Computed values

A defect pair of Nb replacing Hf and S replacing O in baddeleyite-type HfO2 (charge 0, spin 1/2, on the O site with 3 Hf at a mean 2.08 Å, about C1 symmetry, nucleus: Hf with 6 O at 2.04 to 2.34 Å and 1 S at 2.38 Å, 4.41 Å from the atom with the most spin) was studied in DFT-HSE06 (remark: hardly checked against measurements for such a metal; the isotropic part lacks core polarization), where its ¹⁷⁷Hf isotropic hyperfine parameter a_iso equals 20.1 MHz and its dipolar ¹⁷⁷Hf hyperfine coupling constant T (A∥ = a_iso + 2T) equals 1.26 MHz.